compound; symmetry; case; method; remark; result
tetragonal KFe2As2; I4/mmm; (101) surface plane, 7.2-Å-thick slab; GGA-PBE; -; "DOS within ~0.2 eV of E_F 0.736 states/eV per atom; spin polarisation near the Fermi level -47.32 %; maximum atom-resolved spin moment 2.276 Bohr magnetons"
tetragonal SnSb; I-4m2; (100) surface plane, 8.9-Å-thick slab; r²SCAN; doubtful: it includes the strain energy of another functional's geometry; γ_surf 0.3 J/m²
cubic Li3Ag; Fm-3m; -; PET-OMAD-S (machine-learned potential); -; V/N 16 Å³ per atom
shcherbinaite (V2O5); -; (010) surface plane, 5.8-Å-thick slab; DFT-LDA; -; IP 6.9 eV
Ta2WMoAl12; Pmmm; -; GGA-PBEsol; doubtful; DOS within ~0.4 eV of E_F 0.377 states/eV per atom
tetragonal LuBi2O4Cl; P4/mmm; Ti replacing Bi (Ti_Bi), doped with 25% titanium; r2SCANh; doubtful; calculated widest gap in the density of states around E_F 1.613 eV
monoclinic Ni2GeSi; P21/m; (010) surface plane, 3.4-Å-thick slab; DFT-LDA; -; DOS within ~0.2 eV of E_F 0.635 states/eV per atom
beta-Sn3N4; P63/m; (0001) surface plane, 3.5-Å-thick slab; GGA-PBE; -; "average nearest-neighbor distance 2.037 Å; slab thickness between the outermost nuclei 3.024 Å; shortest interatomic distance 2.023 Å"
rhombohedral ZnSiN2; R3m; (11-20) surface plane, 9.3-Å-thick slab; PBEsol+D3(BJ); -; calculated minimum direct band gap 1.196 eV
2H-AlP; -; neutral Al on the P site (Al_P), 36-atom simulation cell; GGA-PBEsol; doubtful: the moment doesn't fit the electron count, so bands are partly filled on this k-mesh; "total spin magnetic moment of the cell 0.500 Bohr magnetons; maximum atom-resolved spin moment 0.052 Bohr magnetons"
ilmenite-type ZnGeO3; R-3; (11-20) surface plane, 10.1-Å-thick slab; GGA-PBE; -; electron affinity 5.6 eV
orthorhombic Hf2Ti2NbC4N; Imm2; -; DFT-LDA; doubtful: it includes the strain energy of another functional's geometry; ΔE_f -1.2 eV per atom
ZrTaIr2Si2; Pmn21; (100) surface, 3.9 Å film; DFT-LDA; -; vacuum work function 4.1 eV
rhombohedral PdPtSTe; R3m; sheet, 1 ML; r2SCAN+D3(BJ); doubtful; vacuum work function 5.8 eV
trigonal CoCuSn2; P-3m1; (10-10) surface plane, 13.8-Å-thick slab; r²SCAN; doubtful: it includes the strain energy of another functional's geometry; γ_surf 1.2 J/m²
manganosite (MnO); -; (001) surface plane, 13.3-Å-thick slab; GGA-PBE; not the ground state; vacuum work function 3.1 eV